Calculated properties

initially clean Al(110) after adsorption of 13.3 I atoms per nm², removal of one surface atom as AlI3(g), A = 0.90 nm² per surface cell | RPBE//r2SCAN+rVV10 (remark: not checked against measurements; a rebuilt layer, which a real surface needn't reach; an upper bound) | E_removal (easiest site found, any ligands from the surface): -2.06 eV
In substitutional at the Ga site of freestanding single-layer GaSe | rev-vdW-DF2 | stable charge state at midgap Fermi level: 0.00 e
orthorhombic titanium disilicide (Fddd, No. 70), gold diffusion via vacancies, on the Si sublattice, in a pair with one Si vacancy, cell setting with a < b < c | r²SCAN (remark: not checked against measurements) | solute–vacancy binding energy (positive = attractive): 0.92 eV
F-terminated Si(100)-(2×1) (one F per dimer atom), C atom (in C3H9Si; bonded to 3 H and Si; one of 3 alike) of reacted SiHMe3 (split into C3H9FSi (with F from the slab, with no bond to the surface) and H (on Si)), adsorbed at an areal density of 0.85/nm² | PBEsol ΔSCF on r2SCAN+rVV10 geometries (remark: not checked against measurements; other products may be lower) | core-level C 1s binding-energy shift (relative to C bonded to 3 H and Si in gaseous SiHMe3): 0.04 eV